First-principles data

r²SCAN+rVV10 predicts that cubic NeCs2PdI6 in Fm-3m has a mass per unit volume of 4.93 g/cm³, an energy relative to the most stable decomposition products of 26 meV atom⁻¹ and a cohesive energy (E_coh) of 2.30 eV per atom.

r2SCAN meta-GGA gives Cd2ZnO3 in Cmc21 a mass per unit volume of 6.42 g/cm³, an energy relative to the most stable decomposition products of 52 meV atom⁻¹ and a cohesive energy (E_coh) of 3.35 eV per atom.

r²SCAN+rVV10 predicts that monoclinic CaTi2O4 in C2/m has a mass per unit volume of 3.94 g/cm³, an energy relative to the most stable decomposition products of 117 meV atom⁻¹, a cohesive energy (E_coh) of 6.56 eV per atom and a total DOS at the Fermi energy of 0.29 per eV per atom.

r2SCAN meta-GGA predicts that orthorhombic ZnGa2O4 in Pbam has a mass per unit volume of 5.89 g/cm³, an energy relative to the most stable decomposition products of 134 meV atom⁻¹ and a cohesive energy (E_coh) of 4.52 eV per atom. Measurements on ZnGa2O4 (spinel, Fd-3m) find a density of 6.08 g/cm³ (X-ray density).

r2SCAN meta-GGA gives trigonal Ca2ScP2F in P-3m1 a mass per unit volume of 2.85 g/cm³, an energy relative to the most stable decomposition products of 153 meV atom⁻¹ and a cohesive energy (E_coh) of 4.67 eV per atom.

r2SCAN meta-GGA gives monoclinic CaHfSiO5 in C2/c a mass per unit volume of 5.35 g/cm³, an energy relative to the most stable decomposition products of 7 meV atom⁻¹ and a cohesive energy (E_coh) of 6.88 eV per atom.

r2SCAN meta-GGA predicts that Li2GeSiO5 in Cm has a mass per unit volume of 2.58 g/cm³, an energy relative to the most stable decomposition products of 102 meV atom⁻¹ and a cohesive energy (E_coh) of 5.21 eV per atom.

r2SCAN meta-GGA predicts that Au2P3 in C2/m has a mass per unit volume of 8.42 g/cm³, an energy relative to the most stable decomposition products of -36 meV atom⁻¹, a cohesive energy (E_coh) of 3.57 eV per atom and a total DOS at the Fermi energy of 0.02 per eV per atom.